First-principles data

[r2SCAN] Mn₃IrRhS₈ (Cm), at 4 GPa: density of states N(E) averaged over approximately EF ± 0.4 eV = 0.168 states/eV per atom, spin polarization around the Fermi energy = 51.50 %, highest spin moment of any atom = 4.298 μB
[EAM (force field)] Ti₄CuNi (P4/mmm) (remark: doubtful: it relaxed to a cell whose proportions differ from the given one's by over 8%): lowest zone-center optical phonon frequency (negative if imaginary) = 114.3 cm^-1
[HSE06] Fe₂Pt₃Pd₂ (C2/m): atomic volume = 14.7 Å3/atom
[r2SCAN] Ce2N2Cl5 (Cmmm), at 2 GPa: maximum first-shell Ce–neighbour separation r_max = 2.006 Å, volume change = -6.275 %
[LDA] Tl₃AsSeS₂ (Cm): atomic volume = 25.2 Å3/atom
[PBEsol] anatase-type SnO2 (I41/amd) (remark: doubtful): hole conductivity effective mass (directional harmonic mean) = 3.319 m0
[PBEsol] ordered TiFeRhGa₀.₅Al₀.₅ (P4̄m2), +4.5% shear strain between [100] and [001]: E(ε) − E(0) = 9.777 meV atom⁻¹, τ = 5.418 GPa
[LDA] C₁₆H₈F₄I₂N₂O₂ (P1̄): hole conductivity effective mass (directional harmonic mean) = 1.540 m0